Simulation summary

With TASK, we obtain for Ti substituting for Si near the interface between Si4O5N2 and Si(001) (Si side of interface 1, d = 3.1 Å) (remark: one site in one model) a defect level (0/-1) above EV of silicon of 0.85 eV. With HSE06 hybrid DFT, we obtain for N on Si's site near the interface of nitrided SiO2 on Si(001) (Si side of interface 1, d = 2.6 Å) (remark: one site in one model; includes a wider rearrangement of the stack; its rebonding leaves an atom further out short of a bond; this method missed its lab check) a defect level (+1/0) above EV of silicon of 0.11 eV.